First-principles data

- Ti2HfGeO8(001) slab (space group Immm), 9.8 Å film: BEEF-vdW ionization potential 7.24 eV
- Si2GeSn (space group Ama2): r2SCAN lattice constant a 4.060 Å, lattice constant b 11.58 Å, lattice constant c 8.233 Å
- chromium aluminum carbide(11-20) slab (space group R3m), 8.4 Å film: PBEsol surface energy 2.89 J/m²
- Ca4PdIn (space group C2/c), (001) surface, 8.4 Å film: rev-vdW-DF2 (remark: doubtful: it includes the strain energy of another functional's geometry) surface energy 0.74 J/m²
- Zn4Cu4Ca, (101)-oriented slab, about 11 Å thick (on the ordered crystal's own axes): r2SCAN work function 4.21 eV
- Heusler InCu2Gd(110) slab, 7.0 Å film: PBEsol+SOC work function 3.57 eV
- CuBO2 (space group I-42d): HSE06 energy of formation -1.59 eV per atom
- SnCd2SiAs4(100) slab (space group I-4), 6.0 Å film: PBEsol electron affinity 3.84 eV